DFT results

SiO2, recoiling Si atom, α-quartz structure, bonded to 4 O, 180-atom cell at 0 K, kicked about 3° off [10-10], 50° from pointing at a bonded neighbour, on a line that passes 1.0 Å from the O atom 4.0 Å ahead, one trajectory after a recoil of 35.7 eV | r2SCAN molecular dynamics | number of surviving O vacancies 0.00 | number of surviving Si vacancies 0.00 | residual misplaced atom count (interstitial, shifted or anti-site) 5 | number of same-species replacements 0.00 | final distance of the primary recoil atom from its original lattice site 1.6 Å